DFT results

When Cu3AgCd2Si2Te8 (space group C2, No. 5) is calculated with WC (remark: doubtful: it includes the strain energy of another functional's geometry), the ΔEf is -0.03 eV atom⁻¹. We ran OFR2 on Mg2MoWN4 (space group C2/m, No. 12) (remark: doubtful: it includes the strain energy of another functional's geometry) and found that its ΔEf is -1.12 eV atom⁻¹. We ran hybrid DFT (HSE06) on MgPtPdGe (space group F-43m, No. 216) (remark: doubtful: it includes the strain energy of another functional's geometry) and found that its ΔEf is -0.70 eV atom⁻¹. When HfZrSn2S8 (space group P2/m, No. 10) is calculated with BEEF-vdW, the ΔEf is -0.98 eV atom⁻¹. We ran DFT (PBEsol) on La2Au (space group Pnma) and found that its ΔEf is -0.54 eV atom⁻¹. When CdSbTe2Cl (space group C2/m) is calculated with DFT (r2SCAN), the ΔEf is -0.51 eV atom⁻¹. We ran r²SCAN+SOC on Zr2Ir3In2 (space group R-3m, No. 166) and found that its ΔEf is -0.72 eV atom⁻¹. When YRu2GeC (space group Cmcm) is calculated with DFT (r2SCAN), the ΔEf is -0.59 eV atom⁻¹. When Hf5Pd3 (space group P4/mmm, No. 123) is calculated with DFT (PBEsol), the ΔEf is -0.53 eV atom⁻¹. We ran hybrid DFT (HSE06) on RaSnF6 (space group R-3) (remark: doubtful: it includes the strain energy of another functional's geometry) and found that its ΔEf is -3.19 eV atom⁻¹. When InGa2AlSe6 (space group C2/c, No. 15) is calculated with DFT (PBEsol), the ΔEf is -0.56 eV atom⁻¹. We ran vdW-DF-C09 on Pd4Se7S (space group P3m1, No. 156) (remark: doubtful: it includes the strain energy of another functional's geometry) and found that its ΔEf is -0.30 eV atom⁻¹. When Zr5In (space group Cmmm, No. 65) is calculated with N12 (remark: doubtful: it includes the strain energy of another functional's geometry), the ΔEf is -0.15 eV atom⁻¹. When Cu2HgGeS2Te2 (space group Fmm2, No. 42) is calculated with MACE-MPA-0 (machine-learned potential), the ΔEf is -0.19 eV atom⁻¹. When Na2Cu2CrTe4 (space group C2/m) is calculated with DFT (PBEsol), the ΔEf is -0.36 eV atom⁻¹. When Ir4YBiO12 (space group C2/m, No. 12) is calculated with MACE-MPA-0 (machine-learned potential), the ΔEf is -1.34 eV atom⁻¹.